Computed values

r2SCAN+SOC gives rhombohedral Nb2W5(0001) surface (R-3m, rhombohedral) (6.4-Å-thick slab) a density of states within about 0.2 eV of the Fermi energy of 0.997 states/eV per atom. DD-r2SCANH predicts that the point defect N_O (next to 1 H and 1 P) in ferroelectric RDP (RbH2PO4) (1 out of 16) (remark: doubtful) has a theoretical widest band gap in the vicinity of the Fermi level of 7.102 eV.